| crystal | case | theory | Cl-Ti distance of the newly formed bond in the product [Å] | S-O distance of the newly formed bond in the product [Å] |
|---|---|---|---|---|
| adsorbate-free anatase TiO2(101) | ligand transfer O* + SO2Cl2 → O-SO2Cl* + Cl*, which hands Cl to a top Ti atom (originally bonded to 5 O), cell area 1.55 nm² | r2SCAN+rVV10 | 2.24 | 1.50 |